Simulation summary

Ba1 Cu1 Se3 Y1 [No. 63] by r²SCAN → formation energy -1.85 eV atom⁻¹
AlB4N5 [R3m] by PET-MAD-S 1.6 (machine-learned potential) (remark: without LO-TO splitting) → ω_max(Γ) 1249 cm^-1
Mo3 S1 Se3 Te2 [No. 156] by r2SCAN+SOC → average DOS within approximately ±0.2 eV of the Fermi level 0.313 states/eV per atom
Al2 B1 N2 P1 [No. 44] by SCAN → electron effective mass 0.33 m₀
C2 Ti3 V1 [No. 166] by GGA-PBEsol → mean atomic volume 12.2 Å^3/atom
Au1 Cu1 Pt2 [No. 123] by r2SCAN+SOC → average DOS within approximately ±0.2 eV of the Fermi level 0.848 states/eV per atom
As1 Ga3 In1 N1 P2 [No. 25], +1.5% biaxial strain in the (001) plane by MACE-MPA-0 (machine-learned potential) → mean atomic volume 20.3 Å^3/atom
Co1 Fe3 Ni1 [No. 63] by vdW-DF-cx (remark: doubtful: it includes the strain energy of another functional's geometry) → formation energy 0.04 eV atom⁻¹
Sr3OSe2 [P-3m1] by MS2 → calculated bandgap 2.43 eV
Cu1 Ti1 Zr1 [No. 107] by LDA (remark: doubtful: it includes the strain energy of another functional's geometry) → formation energy -0.10 eV atom⁻¹
Fe1 V3 [No. 223], -1.5% biaxial strain in the (001) plane by HSE06 (remark: without LO-TO splitting) → ω_max(Γ) 384 cm^-1
Ag1 Ga1 S2 [No. 156] by r²SCAN → calculated lowest direct band-gap energy E_dir 1.518 eV [experiment: Ag1 Ga1 S2 (I-42d): band gap = 2.7 eV (300 K, thermal gap)]
C1 Ge4 Sn1 [No. 44], at 3 GPa by SCAN → calculated bandgap 0.00 eV
Sb1 Sc2 Te1 [No. 123] by r²SCAN → average DOS within approximately ±0.2 eV of the Fermi level 0.498 states/eV per atom, mean carrier speed at the Fermi energy 5.355 10⁵ m/s, orientationally averaged unscreened plasma frequency 4.095 eV, basal-plane Drude plasma energy ħω_p 4.082 eV, Drude plasma energy ħω_p along the c axis 4.120 eV, directionally averaged resistivity–mean free path product 17.59 10⁻¹⁶ Ω m²
NiSi2 [Fm-3m], +1% uniaxial strain along [110] by GGA-PBEsol → lowest ω_opt(Γ) (< 0 if imaginary) 304.1 cm^-1, electron-phonon coupling constant λ 0.271, 300 K electron mean free path 13.40 nm
Ga2 Te3 [No. 109], -1.5% biaxial strain in the (001) plane by r²SCAN → static dielectric constant κ 9.4
C1 La2 Ni1 Zn1 [No. 123] by LDA → mean atomic volume 20.1 Å^3/atom
ordered InSe0.5S0.5 [No. 10] by HSE06+D3(BJ) → formation energy -0.64 eV atom⁻¹
HfSSe [P3m1], -1% biaxial strain in the (0001) plane by HSE06+D3(BJ) → calculated lowest direct band-gap energy E_dir 1.712 eV, strain-induced change in total energy 2.406 meV per atom, average in-plane stress (tensile positive) -1.738 GPa
RbLi5Bi2 [P3m1] by optB88-vdW → calculated bandgap 0.00 eV
O1 Ra2 Rb2 S2 [No. 8] by r2SCAN+D4 → mean atomic volume 38.0 Å^3/atom
Al2 Mn1 Te4 [No. 121] by HISS → largest on-site spin moment 4.673 μB
TaNbN2 [Amm2] by r2SCAN+rVV10 → calculated bandgap 0.00 eV
Co1 Ni4 Pd1 [No. 216] by GGA-PBEsol (remark: doubtful) → magnetic moment per atom 0.77 μB/atom
ordered Mg0.25Hg0.5Zn0.25Te [No. 115] by HISS → calculated lowest direct band-gap energy E_dir 1.499 eV
C3IN [P21/m] by LDA+SOC → mean atomic volume 19.0 Å^3/atom
ordered Na0.5Li1.5BeS2 [No. 8], at 8 GPa by PET-OMAD-S (machine-learned potential) → lowest ω_opt(Γ) (< 0 if imaginary) 147.5 cm^-1
Cu2CdSiSeTe3 [Cm] by GGA-PBEsol → calculated lowest direct band-gap energy E_dir 0.293 eV
ordered Cs2Cd0.5Hg0.5Br [No. 38] by r2SCAN+SOC → mean atomic volume 51.4 Å^3/atom
Ag1 Cu1 In2 S4 [No. 121] by GGA-PBEsol → formation energy -0.48 eV atom⁻¹
Mg5 Ni1 [No. 123] by LDA (remark: without LO-TO splitting) → ω_max(Γ) 295 cm^-1
Se4 Sn3 Te2 [No. 164] by rVV10 → average DOS within approximately ±0.2 eV of the Fermi level 0.389 states/eV per atom